DFT results

A (010)-oriented slab of MoCr (about 11 Å thick ({110} on the underlying cubic axes), with V for the outermost Cr) was studied in LDA, where its work function φ equals 4.93 eV.
Within GGA-PBEsol, the (101̄1) Ni₂AuSn₄ surface in R3̄m (10.9 Å film) is found to have a work function φ of 4.39 eV.